Simulation summary

potassium hexachloromanganate(II) (K4MnCl6) (Im-3m), neutral vacant Mn site (VMn), 44 atoms per supercell, pure elements as reference; GGA-PBEsol; formation energy 2.5 eV
WMoSe4 (R3m), neutral Se vacancy (site 3 of 4), 24-atom cell, from the pure elements; rVV10; formation energy 2.8 eV
Co6BSi2 (P-62m), neutral native B interstitial (B_i), 27 atoms per supercell, pure elements as reference; OFR2 (remark: doubtful: it includes the strain energy of another functional's geometry); formation energy 1.3 eV
Ba2ZrFeO6 (I4/mmm), neutral vacant Ba site (VBa), 30 atoms per supercell, pure elements as reference; r²SCAN (remark: doubtful); formation energy 8.4 eV
LiInPb2O6 (R3), neutral In-on-Pb antisite (site 2 of 2), 30-atom cell, from the pure elements; r2SCAN+rVV10 (remark: doubtful: it includes the strain energy of another functional's geometry); formation energy 0.0 eV
LaBi2AlO6 (R3), neutral Bi vacancy (site 1 of 2), 30-atom cell, from the pure elements; MACE-MPA-0+D3(BJ) (machine-learned potential); formation energy 4.4 eV
GaAl7P3As5 (Pm), neutral vacant Al site (VAl) (site 7 of 7), 32 atoms per supercell, pure elements as reference; DFT-LDA (remark: doubtful: it includes the strain energy of another functional's geometry); formation energy 4.4 eV
Ba2Pt3Ga (Pmm2), neutral Pt vacancy (next to 3 Pt), 24-atom cell, from the pure elements; DFT-LDA (remark: doubtful: it includes the strain energy of another functional's geometry); formation energy 1.0 eV